Within DFT (LDA), scheelite-type SrMoO<sub>4</sub> is found to have an elastic stiffness c33 of 114.2 GPa, an elastic stiffness c44 of 36.75 GPa, an isotropic Poisson ratio (VRH) of 0.314, a polycrystalline longitudinal elastic wave velocity v<sub>l</sub> of 5.175 km s⁻¹, a v<sub>t</sub> (polycrystal) of 2.697 km s⁻¹ and an elastic Debye temperature θ<sub>D</sub> of 374.2 K. In the lab, it shows a C33 of 104.2 GPa (tetragonal), a C44 of 34.9 GPa (tetragonal, single crystal, 298 K), a Poisson's ratio of 0.278 (298 K, Hill average from single-crystal elastic constants, ultrasonic pulse), a longitudinal speed of sound of 5.106 km/s (298 K, Hill average from single-crystal elastic constants, ultrasonic pulse), a transverse speed of sound of 2.83 km/s (298 K, Hill average from single-crystal elastic constants, ultrasonic pulse) and a Debye temperature of 252 K (scheelite, from elastic constants). Within DFT-PBEsol, HfNbRh<sub>6</sub> (space group P4/mmm) is found to have an average volume per atom of 14.5 Å³/atom. Within PBEsol+DMFT, a neutral Co-on-Mn antisite in MnCoP6 (space group C2/m) (32-atom cell) is found to have a maximum long-time d-shell magnetic moment in the paramagnetic phase of 2.122 μB and a highest instantaneous on-site magnetic moment of the d electrons of 2.562 μB. Within HSE06+D3(BJ), NbWS<sub>2</sub>Se<sub>2</sub> (space group Cm) is found to have a density of states within about 0.4 eV of the Fermi energy of 0.294 states/eV per atom. Within SevenNet-0 (machine-learned potential), AlIrCo4 (space group F-43m) is found to have an average volume per atom of 12.0 Å³/atom. Within DFT-HSE06, CoAg<sub>2</sub>Cu(11-20) (space group R3m) (6.8 Å film) is found to have a net spin moment of 0.49 μB per atom. Hf<sub>2</sub>MoPd(110) (space group Fm-3m) (6.9 Å film) was studied in mTASK, where its computed band gap E<sub>g</sub> equals 0.00 eV. Pd<sub>4</sub>Cd<sub>4</sub>Ag (space group Imm2) was studied in MS-PBEl (remark: doubtful: it includes the strain energy of another functional's geometry), where its Pd<sub>4</sub>Ag<sub>5</sub>–Pd<sub>4</sub>Cd<sub>5</sub> mixing energy (I4/mmm endmembers as reference) equals -30.05 meV per atom. Within DFT-r2SCAN, a neutral Sr interstitial in Sr2AuAg3Al4 (space group P-4m2) (30-atom cell) is found to have a density of states within about 0.4 eV of the Fermi energy of 0.405 states/eV per atom. Within MGGAC, MgAgCu<sub>2</sub>(100) (space group I-4m2) (3.8 Å film) (remark: doubtful) is found to have a work function φ of 3.79 eV. Within DFT-HSE06, Ag<sub>2</sub>HgSnS<sub>3</sub>Te(010) (space group Cm) (16.3 Å film) is found to have a computed E<sub>g</sub> (direct) of 1.508 eV. The neutral hydrogen interstitial (H<sub>i</sub>) in BaAu<sub>2</sub>GaAl (space group I-4m2) (25-atom cell, from the pure elements) was studied in DFT-r2SCAN, where its E<sub>form</sub> equals -0.21 eV. The (001) surface of La3PAs2 (space group Immm) (12.9 Å film) was studied in DFT-r2SCAN, where its mean nearest-neighbor separation equals 2.966 Å, its z<sub>max</sub> − z<sub>min</sub> of the slab's atomic positions equals 10.74 Å and its minimum interatomic distance equals 2.884 Å. Cd<sub>4</sub>HgS<sub>2</sub>Se<sub>3</sub> (space group R3m) was studied in PET-MAD-S 1.6+D3(BJ) (machine-learned potential), where its formation energy equals -0.68 eV per atom. Within DFT-PBEsol, Ca<sub>2</sub>PdAu (space group P2<sub>1</sub>/m) (remark: without LO-TO splitting) is found to have a top zone-centre optical mode of 207 cm^-1. Sr<sub>3</sub>As<sub>2</sub> (space group P-3m1) was studied in DFT-PBEsol (remark: doubtful), where its static dielectric constant κ equals 17.7.